According to r2SCAN-D4//ωB97X-D3(BJ), the gas-phase reaction e + ZrCl2Br → ZrCl2 + Br⁺ + 2e (remark: not checked against measurements) has a thermodynamic threshold energy at 0 K of 16.46 eV.
At the a collision-limit estimate on PBE0-D3(BJ) level, the gas-phase reaction RhI2 → RhI + I (remark: not checked against measurements; a ground state's spin is unsure; spin-orbit coupling is treated only roughly) shows a log10 of the upper limit to the high-pressure-limit rate constant (s⁻¹) at 200 °C of -5.8, a log10 of the upper limit to the high-pressure-limit rate constant (s⁻¹) at 300 °C of -1.9 and a log10 of the upper limit to the high-pressure-limit rate constant (s⁻¹) at 400 °C of 0.8.